formula & system & functional & remark & core-level Hf 4f7/2 binding energy (from the vacuum level of the adsorbate-free surface, calibrated to one measured line) [eV] \\
\hline
a-HfO₂ (6.7 OH/nm²) & surface Hf atom (bonded to 6 O, and to N of the adsorbate; 3.1 Å below the adsorbate-free surface's top heavy atom) beside the adsorbed product of the step O-H* + O-Hf(C5H5)(NMe2)2* → (O)2Hf(C5H5)(NMe2)* + HNMe2 (earlier: HfCp(NMe2)3 binds at O-H and loses NMe2 as HNMe2), coverage 0.84 per nm² & PBEsol ΔSCF on r2SCAN+rVV10 geometries & its lab check passed, but had no case like this; one small patch, and a learned potential made the glass; its calibration, in a metal, may not carry over; the product may have lower forms; less sure for a transition metal in a compound & 20.59 \\